Computed values

Within HSE06//r2SCAN+rVV10, GaN(10-10), with one NH2 on each top Ga and one H on each top N, after adsorbing 1.0 HCl per nm² (0.99 nm² cell) is found to have an Ev of the slab's upper half relative to E_vac of -6.62 eV and a CBM of the slab's upper half vs. vacuum of -2.95 eV.